Q: What does DFT-r2SCAN give for an added Ga atom in cobalt disilicide (CoSi2) in Fm-3m (in a Co site, the original Co pushed off it) (remark: not checked against measurements; probably only metastable against splitting into two defects)?
A: The formation energy relative to that of Ga's most stable site (extreme Co-rich limit, where a native defect costs no energy) is 1.24 eV, the formation energy relative to that of Ga's most stable site (extreme Si-rich limit, where a native defect costs no energy) is 1.15 eV and the formation energy relative to that of Ga's most stable site (chemical potentials midway between their two extremes) is 1.01 eV.